Calculated properties

* hydroxylated α-cristobalite SiO2(101) (single silanols, 4.9 OH/nm²), reaction O-Si(SiCl3)Cl2* + tBuOH → O-Si(SiCl3)Cl(OtBu)* + HCl (co-reactant's ligand exchange; following O-H* + Si2Cl6 → O-Si(SiCl3)Cl2* + HCl; the grafted Si is bonded to one O of the surface; SiCl3 = trichlorosilyl), periodic cell with a 1.63 nm² cross section: HSE06-D3(BJ)//r2SCAN+rVV10 (remark: r2SCAN+rVV10 missed its lab check on barriers; a higher saddle may lie on the way) activation energy, greatest rise from a minimum to a saddle point 0.72 eV, ETS relative to the separated reactants -0.13 eV, reverse activation energy (largest rise from a minimum to a saddle point) 0.64 eV, effective activation barrier E_eff (maximum height of any state above any preceding state, desorption included) 0.72 eV